Within HISS, the (11-20) surface of Ag2CuAl2 (R3m) (7.1 Å film) is found to have a calculated band-gap energy of 0.0 eV.
Within r2SCAN, the (110) surface of C3 N2 Ti8 (No. 12) (film 15.4 angstroms in thickness) is found to have a near-Fermi-level density of states (DOS, window half-width ≈ 0.2 eV) of 0.662 states/eV per atom.
Within r2SCAN+rVV10, a neutral Co-on-Ir antisite in Sc4IrCo2 (R-3m) (28-atom cell, from the pure elements) is found to have an E_form of 1.8 eV.
Mo at the Al position (Mo_Al) in Al1 C1 Ti3 (No. 166) (site fraction 1/7) was studied in HSE06, where its substitution energy equals 1.3 eV.